Computed values

## SiH3SiH2SiH2 adsorbate on Si-terminated Mo3Si(110) bearing 8.9 Cl atoms nm⁻², 1.35 nm² cell
rev-vdW-DF2 results
remark: the surface itself rearranges; the layer rearranges into a higher form than its reference, and a lower one may exist; an adsorbed state may be short-lived
net QTAIM charge on the adsorbate: 0.11 e
change in surface work function after adsorption: -0.41 eV
highest harmonic vibrational frequency of the adsorbate: 2194 cm-1

## clean rutile SnO2(110), ordered monolayer of the sulfonic acid C12H26O3S (R-SO3H → RSO3* + H*, R = dodecyl, H* on a surface anion), 3.11 molecules per nm², 2 per cell
optB88-vdW on rev-vdW-DF2 geometries results
remark: not checked against measurements; sensitive to the slab's thickness
ΔE_rxn per molecule (vs uncoated surface + gas, negative if favourable): -4.10 eV

## N,H-codoped tetragonal ZrO2 (P42/nmc) with anion-site fractions of 1.56% N and 1.56% H, stress-free, Zr32O62NH cell
DFT-LDA results
remark: the same calculation in r2SCAN+rVV10 missed its lab check
relative energy with respect to the ferroelectric Pca2_1 phase: 8.0 meV per formula unit

## HBr on the bare surface of amorphous HfO2, coverage 0.84 per nm², intact
r2SCAN+rVV10 results
remark: one small patch, and a learned potential made the glass; at best metastable, as a reacted form is lower in r2SCAN+rVV10
net atoms-in-molecules (Bader) charge on the adsorbate: 0.06 e
adsorbate-induced shift of the vacuum level: -0.41 eV